Computed values

monoclinic HfO2, silver at an interstitial site (Ag_i), spin-polarized, total moment 1 μB at charge state 0 and 0 μB at charge state -1; HSE06 hybrid DFT (remark: one charge is never the lowest (negative U); one vibration describes it poorly; the host also self-traps holes; such barriers missed their lab check, and real ones can be far lower); Marcus activation energy for hole capture by the defect in charge state -1 2.28 eV